At the DFT (LDA) level, MgTiZn (P4/nmm, #129) (lattice fixed to that of MgHfZn) shows a N(E) within ~0.2 eV of EF of 0.796 states/eV per atom.
According to WC, B2 TiPt has a N(E) within ~0.2 eV of EF of 1.396 states/eV per atom and a Fermi velocity averaged over the Fermi surface of 3.962 10⁵ m/s.
According to DFT (LDA), CoMo₂Si₂ (C2/m, #12) has a N(E) within ~0.2 eV of EF of 0.703 states/eV per atom.
According to DFT (LDA), Sc₃CoGa₃Ge₂ (P6̄2m, #189) (+0.75% axial strain in the [11̄00] direction) has a N(E) within ~0.2 eV of EF of 0.329 states/eV per atom.
According to DFT-PBEsol, HfTiP (P6̄2m, #189) (-0.5% axial strain in the [112̄0] direction) has a N(E) within ~0.2 eV of EF of 0.851 states/eV per atom, a strain-induced change in total energy of 0.326 meV per atom and a uniaxial stress σ (positive in tension) of -1.231 GPa.
According to MGGAC, SrAuZn₂Ga (I4mm, #107) has a N(E) within ~0.2 eV of EF of 0.447 states/eV per atom.
At the optB88-vdW level, La2Au6Tl (P-3m1) shows a N(E) within ~0.2 eV of EF of 0.465 states/eV per atom.
At the WC level, LaZn₃Al (I4mm, #107) (-1.6% axial strain in the [110] direction) shows a N(E) within ~0.2 eV of EF of 0.452 states/eV per atom, a strain-induced change in total energy of 1.573 meV per atom and a uniaxial stress σ (positive in tension) of -1.770 GPa.
According to DFT-r2SCAN, Mn4Fe2PbAs (P-4m2) has a N(E) within ~0.2 eV of EF of 0.688 states/eV per atom, a spin polarization near the Fermi level of -12.34 % and a largest single-site spin moment (m_max) of 3.268 μ_B.
According to TASK, SnGeSi₄C₄ (Cm, #8) (biaxial ε∥ = -3.6%, (010) plane) has a N(E) within ~0.2 eV of EF of 0.042 states/eV per atom.
At the DFT-r2SCAN level, ZrScC4 (P6/mmm) (on the lattice of ZrScB4) shows a N(E) within ~0.2 eV of EF of 0.349 states/eV per atom.
According to DFT-PBEsol, In₄GaP₅ (R3̄m, #166) (lattice fixed to that of In₄GaAs₅) (remark: doubtful) has a N(E) within ~0.2 eV of EF of 0.555 states/eV per atom.
At the SG4 level, Ti₃TaC₂N₂ (R3̄m, #166) (biaxial ε∥ = +1.5%, (101̄0) plane) shows a N(E) within ~0.2 eV of EF of 0.355 states/eV per atom.
According to GAM, Ba₅LiZn₄ (P4/mmm, #123) has a N(E) within ~0.2 eV of EF of 0.973 states/eV per atom.
According to DFT (LDA), MgIr₂Ga₂ (P4/mbm, #127) (at 1.5 gigapascals) has a N(E) within ~0.2 eV of EF of 0.241 states/eV per atom.
According to DFT-r2SCAN, Zn₂LaAuTe₄ (P2/m, #10) (remark: doubtful: the cell's symmetry or starting geometry may have kept it from a lower structure) has a N(E) within ~0.2 eV of EF of 0.097 states/eV per atom.